Calculated properties

(111)-oriented cubic Rb2ReI6 surface (space group Fm-3m, cubic), 13.0-Å-thick slab | DFT-r2SCAN (remark: not the ground state) | maximum local spin moment 2.333 μ_B
tetragonal ordered Sr0.75Ca0.25FeO3 (space group P4/mmm, tetragonal), point defect V_Sr[0] (site 2 of 3), supercell size: 40 atoms | HSE12s | maximum local spin moment 3.777 μ_B
(100)-oriented tetragonal RbK2OsO4 surface (space group I-4m2, tetragonal), 9.5-Å-thick slab | WC | maximum local spin moment 0.780 μ_B
CrF5 (space group Pbcm) | rVV10 | maximum local spin moment 0.821 μ_B
rhombohedral VFeF6 (space group R-3, rhombohedral) | DFT-r2SCAN | maximum local spin moment 4.099 μ_B
MnPt2Se6, ultrathin sheet | r²SCAN+rVV10 | maximum local spin moment 3.369 μ_B
orthorhombic Mg11CrSi12O36 (space group Imm2, orthorhombic) | r²SCAN+rVV10 | maximum local spin moment 3.303 μ_B
LaNiO6I (space group P312), (11-20) surface, 10.4 Å film | DFT (LDA) | maximum local spin moment 0.729 μ_B
orthorhombic Ca2MnO4 (dicalcium manganate) (space group Pbam, orthorhombic) | TASK | maximum local spin moment 3.207 μ_B; vs experiment: Ca2MnO4 (K2NiF4 type): ordered moment 2 μB (for Mn, neutron diffraction)
(10-10)-oriented trigonal BaRuV2O8 surface (space group P-3m1, trigonal), 9.5-Å-thick slab | DFT-HSE06 | maximum local spin moment 0.591 μ_B
triclinic Rb5Co2O4 (space group P-1, triclinic) | DFT-r2SCAN | maximum local spin moment 2.345 μ_B
In2CrTeO8 (space group Cmmm), (010) surface, 10.3 Å film | DFT-HSE06 | maximum local spin moment 1.900 μ_B
rhombohedral ZnIrF6 (space group R-3, rhombohedral) | SOGGA | maximum local spin moment 0.680 μ_B
rhombohedral FrOsF6 (space group R-3, rhombohedral) | HSEsol | maximum local spin moment 2.331 μ_B
(10-10)-oriented trigonal Mg2MnPd3 surface (space group P-3m1, trigonal), 11.4-Å-thick slab | DFT-HSE06 (remark: not the ground state; doubtful: the result may have an error that comes from the set-up or the analysis) | maximum local spin moment 4.535 μ_B
monoclinic NiVO4 (space group C2/c, monoclinic) | DFT-r2SCAN | maximum local spin moment 0.917 μ_B
MnC6N6H8O2 (space group C2/m) | DFT-r2SCAN | maximum local spin moment 4.380 μ_B
tetragonal MoGaO4 (space group I4_1md, tetragonal) | vdW-DF2 | maximum local spin moment 0.834 μ_B
zinc aluminate spinel (space group Fd-3m, cubic), point defect Pt_Zn, sublattice concentration 1/4 | DFT-HSE06 (remark: doubtful: two programs disagree under PBEsol) | maximum local spin moment 1.207 μ_B
ZrTiSnS6, point defect Br_S (site 1 of 2) in a sheet, sublattice concentration 1/24 | DFT-PBEsol | maximum local spin moment 0.110 μ_B
PtCoO2 delafossite, point defect W_Pt, sublattice concentration 1/7 | DFT-PBEsol (remark: doubtful: differences from other cells or methods may come from unequal k-meshes, smearings or other settings) | maximum local spin moment 0.275 μ_B
triclinic VO2 (vanadium(IV) oxide) (space group P-1, triclinic), (100) face, 4.6-Å-thick slab | DFT-PBEsol | maximum local spin moment 0.820 μ_B
IrCo2Al (space group P4/mmm), (110) surface, 5.5 Å film | r²SCAN+rVV10 | maximum local spin moment 1.860 μ_B
(010)-oriented orthorhombic Mn2HfWO8 surface (space group Cmmm, orthorhombic), 3.5-Å-thick slab | PBEsol+SOC (remark: not the ground state) | maximum local spin moment 3.627 μ_B | highest atom-resolved orbital moment mL in absolute value 0.003 μ_B